Simulation summary

- titanium(III) nitride (TiN) [Fm-3m], Nb solute, Δμ<sub>i</sub> ≤ 0 and vacancy E<sub>f</sub> ≥ 0 as the only bounds on the rich limits, no limits from other compounds: RPBE on r2SCAN geometries (remark: not checked against measurements; this route is in doubt) equilibrium activation energy of diffusion as an interstitial, from its most stable site (Ti-rich) 10.97 eV, equilibrium activation energy of diffusion as an interstitial, from its most stable site (N-rich) 12.73 eV
- rhodium monosilicide (RhSi) [Pnma], Ir solute, Δμ<sub>i</sub> ≤ 0 and vacancy E<sub>f</sub> ≥ 0 as the only bounds on the rich limits, no limits from other compounds: PBEsol on r2SCAN geometries (remark: not checked against measurements) equilibrium activation energy of diffusion as an interstitial, from its most stable site (Rh-rich) 4.06 eV, equilibrium activation energy of diffusion as an interstitial, from its most stable site (Si-rich) 5.83 eV
- dititanium nitride (Ti<sub>2</sub>N) [P4<sub>2</sub>/mnm], Ga solute, Δμ<sub>i</sub> ≤ 0 and vacancy E<sub>f</sub> ≥ 0 as the only bounds on the rich limits, no limits from other compounds: r2SCAN meta-GGA (remark: not checked against measurements) equilibrium activation energy of diffusion as an interstitial, from its most stable site (Ti-rich) 1.64 eV, equilibrium activation energy of diffusion as an interstitial, from its most stable site (N-rich) 2.99 eV
- ditantalum carbide (Ta<sub>2</sub>C) [P-3m1], Pd solute, Δμ<sub>i</sub> ≤ 0 and vacancy E<sub>f</sub> ≥ 0 as the only bounds on the rich limits, no limits from other compounds: optB86b-vdW on r2SCAN geometries (remark: not checked against measurements) equilibrium activation energy of diffusion as an interstitial, from its most stable site (Ta-rich) 6.51 eV, equilibrium activation energy of diffusion as an interstitial, from its most stable site (C-rich) 7.50 eV
- Ni3Si [Pm-3m], dissolved Sn, rich limits set by the pure elements or spontaneous vacancies, ignoring other compounds: RPBE on r2SCAN geometries (remark: not checked against measurements; a lower, disordered structure isn't counted; this route is in doubt) equilibrium activation energy of diffusion as an interstitial, from its most stable site (Ni-rich) 6.41 eV, equilibrium activation energy of diffusion as an interstitial, from its most stable site (Si-rich) 4.93 eV
- Ta [P42/mnm], dissolved Cr: PBEsol on r2SCAN geometries (remark: the same calculation in r2SCAN missed its lab check) equilibrium activation energy of diffusion as an interstitial, from its most stable site 3.57 eV
- hafnium(IV) carbide (HfC) [Fm-3m], Au solute, Δμ<sub>i</sub> ≤ 0 and vacancy E<sub>f</sub> ≥ 0 as the only bounds on the rich limits, no limits from other compounds: optB86b-vdW on r2SCAN geometries (remark: not checked against measurements) equilibrium activation energy of diffusion as an interstitial, from its most stable site (Hf-rich) 8.00 eV, equilibrium activation energy of diffusion as an interstitial, from its most stable site (C-rich) 6.58 eV
- tungsten monocarbide (WC) [P-6m2], V solute, Δμ<sub>i</sub> ≤ 0 and vacancy E<sub>f</sub> ≥ 0 as the only bounds on the rich limits, no limits from other compounds: PBEsol on r2SCAN geometries (remark: not checked against measurements) equilibrium activation energy of diffusion as an interstitial, from its most stable site (W-rich) 10.26 eV, equilibrium activation energy of diffusion as an interstitial, from its most stable site (C-rich) 10.75 eV